First-principles data

compound; symmetry; case; theory; remark; result
aqueous [Ru(H2PO4)(OH)3(H2O)2]; -; "octahedral, triplet, ligand bound by 1 phosphoryl O, protonated at phosphoryl O ×2; ligand, in any protonation state: phosphate"; ωB97M-V/SMD//B3LYP-D4 with 12 explicit outer waters; -; summed IAO partial charge of the outer waters 0.21 e
wolfram (W); Pm-3n; A15-type, [110] tensile loading, transverse and shear stresses relaxed; r2SCAN meta-GGA; past the first instability in r2SCAN; "interatomic distance for the most elongated W–W neighbor pair under 17.5% tensile strain 3.239 Å; interatomic distance for the most elongated W–W neighbor pair under 20% tensile strain 3.287 Å; interatomic distance for the most elongated W–W neighbor pair under 22.5% tensile strain 3.332 Å; interatomic distance for the most elongated W–W neighbor pair under 25% tensile strain 3.373 Å"